Q: What does r2SCAN meta-GGA give for CdTi3N2 in P63/mmc (face: (1 0 0), rich: N)?
A: The surface energy of the lowest termination of (100) at the N-rich limit is 1.75 J/m² and the work function of the lowest termination of (100) at the N-rich limit is 3.72 eV.